According to LAK ΔSCF on r2SCAN geometries, an O atom (bonded to 2 Hf at 2.02 to 2.06 Å and 1 Mg at 2.06 Å; bonded to the added Mg; 4.5 Å into the monoclinic HfO2(010) from the electrode's outer plane) at Mg on Hf's site (3.2 Å into the monoclinic HfO2(010) from the electrode's outer plane) in a stack of monoclinic HfO2(010) between Mo(110) electrodes with 5.6 more O per nm² (remark: atoms' shifts narrowly missed their lab check; one small model of the interface; the shift's zero is unsure by a few tenths of an eV) has a ΔE<sub>B</sub>(O 1s) with respect to the mean E<sub>B</sub> 3 to 5.5 Å from the metal in monoclinic HfO<sub>2</sub>(010) without the defect of -0.75 eV.
According to LAK ΔSCF on r2SCAN geometries, an O atom (of a hydroxyl; neighbours Zn at 1.98 Å (which has 4 O), In at 2.27 Å (5 O), In at 2.31 Å (5 O); H at 0.988 Å; 0.99 Å from the defect) at two interstitial H from a split H2 (charge 0; as one H on metal and a hydroxyl; the metals nearest to either H are Zn at 1.6 Å, Zn at 2.5 Å, In at 2.6 Å, In at 2.6 Å and In at 2.8 Å) in amorphous In-Ga-Zn oxide (In:Ga:Zn = 1:1:2) (remark: a learned potential made the glass) has a XPS chemical shift ΔE<sub>b</sub> of the O 1s level relative to its mean in the defect-free film of 1.10 eV.
According to r2SCAN ΔSCF, a hydroxyl's O at interstitial H (charge -1; with two electrons trapped on metals) in low-density a-InGaZnO<sub>4</sub> (ρ = 5.24 g/cm³) (remark: a learned potential made the glass; without the cell's charged background, about 0.2 eV higher per unit of positive charge; some sites may ionize in a larger cell; some sites aren't minima in HSE06; most sites include a lasting rearrangement of the glass; most sites are probably less stable than at charge +1) has a ΔE<sub>B</sub>(O 1s) relative to the O average in the defect-free film (mean of 34 sites) of 1.03 eV, an O 1s core-level binding energy shift relative to the O average in the defect-free film (minimum over 34 sites) of 0.05 eV and an E<sub>b</sub>(O 1s, highest of 34 sites) − E<sub>b</sub>(O 1s, defect-free film mean) of 1.74 eV.
At the r2SCAN ΔSCF on HSE06 geometries level, an O atom (bonded to 2 Al at 1.69 to 1.82 Å and 1 Ga at 1.84 Å; 3.2 Å from the defect's centre; 0.1 Å into the amorphous Al2O3 from the interface) at an O vacancy with added F (charge +1; 0.7 Å into the amorphous Al2O3 from the interface) in a stack of amorphous Al2O3 on amorphous InGaZnO4 (remark: atoms' shifts narrowly missed their lab check; one small model of the interface; includes a wider rearrangement of the stack) shows a defect-induced shift in the O 1s binding energy of the same atom of 0.79 eV.